| Formula | Symmetry | System | Functional | Shortest He-Si distance [Å] | Shortest He-Co distance [Å] | Distance of He from the nearest ideal Co site (a vacated one) [Å] |
|---|---|---|---|---|---|---|
| cubic CoSi | No. 198 | He bound to the Co vacancy, He coordination: 7 Si + 6 Co | DFT-r2SCAN | 2.29 | 2.63 | 0.06 |